Simulation summary

When Bi at the Si position (Bi_{Si}) in titanite-type CaAlSiO₄F (1/4 substitution) is calculated with r²SCAN+rVV10, the total spin moment ms of the cell is 1 Bohr magnetons and the highest spin magnetic moment among all atomic sites is 0.251 Bohr magnetons.
When Li substituting for Fe in FeSi2 (space group P4/mmm) (1 in 8) is calculated with r²SCAN, the a-axis length is 2.678 Å, the lattice constant c is 5.143 Å, the mean dopant–neighbour distance over the 8 closest atoms is 2.367 Å and the atomic volume change ΔΩ/Ω0 is 0.596 %.
We ran optB88-vdW on the (100) surface plane of tetragonal Ba₂Au₅Ga (space group I4mm, No. 107) (film thickness 13.0 Å) (remark: doubtful: the cells may differ in a second way, such as a distortion that only some of them made, so their differences needn't come from the stated change) and found that its vacuum work function is 4.1 eV.
When neutral Sn on the Se site (Sn_{Se}) (next to 3 Pb and 3 Sn) in triclinic Pb₂SnS₂Se (space group P1, No. 1) (simulation box of 36 atoms) is calculated with TM, the calculated largest energy gap near the Fermi level is 0.299 eV and the calculated HOMO-LUMO gap is 0.299 eV.
When a sheet of CdClI (space group P21/m) (2 layers) is calculated with r²SCAN+D3(BJ), the ionization energy is 6.7 eV.
We ran HISS on the (010) surface plane of monoclinic La₂CuSi₂ (space group C2/m, No. 12) (film thickness 8.4 Å) and found that its calculated electronic band gap is 0.0 eV.
We ran GGA-PBEsol on the neutral Ba vacancy (V_{Ba}) (14-fold site) in monoclinic Ba₆PdN (space group C2/m, No. 12) (simulation box of 32 atoms) and found that its density of states within about 0.4 eV of the Fermi energy is 1.026 states/eV per atom.
We ran r²SCAN+rVV10+SOC on tetragonal ordered Hf₀.₅Zr₀.₅NiGe₂ (space group P4mm, No. 99) and found that its density of states within about 0.4 eV of the Fermi energy is 0.595 states/eV per atom.